Computed values

Within DFT-PBEsol, a neutral I monovacancy in a sheet of CuI (36-atom cell) (remark: doubtful) is found to have a vacuum work function of 4.9 eV.